formula, theory, remark, formation energy of substitutional Sb at the Al site relative to SbH3(g) − 3/2 H2(g) and Al(s) [eV], "impurity segregation energy, E(this site) − E(same site type 4.2 Å deep) [eV]"
antimony replacing one aluminum atom in the outermost layer of the (110) surface of RuAl terminated by aluminum and ruthenium, BEEF-vdW on rescaled rev-vdW-DF2 geometries, the same calculation in rev-vdW-DF2 missed its lab check on pure metals, -1.59, -1.35